Calculated properties

| compound | space group | method | remark | result |
|---|---|---|---|---|
| Pb5ZnSe6 | C2/m | PBEsol | - | V/N 26.7 Å^3/atom |
| Cu2GeSSe2 | Cmc21 | sX-LDA | - | strong-absorption edge at α = 10 × 10⁴ cm⁻¹ 1.726 eV; optical reflectance for 589 nm light 33.51 %; real refractive index (589 nm) 3.207; extinction coefficient at 589 nm 1.263; real refractive index (193 nm) 2.100; extinction coefficient at 193 nm 1.373 |
| Al2Ge2O7 | P43212 | r²SCAN | doubtful | directionally averaged hole effective mass (harmonic mean) 1.847 m₀ |
| Zr3Au | P4/mmm | HSE06 | doubtful: it includes the strain energy of another functional's geometry | formation energy from the elements -0.30 eV atom⁻¹ |